DFT results

We ran r2SCAN meta-GGA on the Zr2Zn(101) surface (I4/mmm) and found that its surface formation energy is 1.84 J m⁻².
We ran r2SCAN meta-GGA on the Ba4Bi3MgO12(411) surface (Im-3m) and found that its surface formation energy is 0.87 J m⁻².
When the (10-11) surface of Ta5Si3N (P63/mcm) is calculated with r2SCAN meta-GGA, the surface formation energy is 2.30 J m⁻².
We ran r2SCAN+rVV10 on the Y3CuGe2(013) surface (Pnma) and found that its surface formation energy is 1.34 J m⁻².
When the yttrium lithium fluoride(112) surface (I4_1/a) is calculated with r2SCAN meta-GGA, the surface formation energy is 0.63 J m⁻².
When the (201) surface of Mg2Cd2Te3Se (P-4m2) is calculated with r2SCAN+rVV10, the surface formation energy is 0.52 J m⁻².
When the BiSc15Mo8O48(100) surface (Fmm2) is calculated with r2SCAN meta-GGA, the surface formation energy is 0.84 J m⁻².
We ran r2SCAN+rVV10 on the Lu2Zr2O7(110) surface (C2/m) and found that its surface formation energy is 1.46 J m⁻².
We ran r2SCAN meta-GGA on the (01-12) surface of BaSiO3 (R-3m) and found that its surface formation energy is 0.48 J m⁻².
When the ThMgPb(110) surface (I4/mmm) is calculated with r2SCAN meta-GGA, the surface formation energy is 0.94 J m⁻².
When the CrVO3(0001) surface (R3c) is calculated with r2SCAN+U+rVV10 (remark: may be polar), the surface formation energy is 2.08 J m⁻².
When the LuRhSn(30-32) surface (P-62m) is calculated with r2SCAN meta-GGA, the surface formation energy is 1.30 J m⁻².
When the CsAuTe(001) surface (Pmma) is calculated with r2SCAN+rVV10, the surface formation energy is 0.18 J m⁻².
When the VFeAs2(001) surface (Pbcn) is calculated with r2SCAN meta-GGA, the surface formation energy is 1.18 J m⁻².
We ran r2SCAN meta-GGA on the (11-2) surface of Fe6Ge5 (C2/m) and found that its surface formation energy is 1.26 J m⁻².
When the Ba7PdW8O32(100) surface (P1) is calculated with r2SCAN meta-GGA (remark: may be polar), the surface formation energy is 0.54 J m⁻².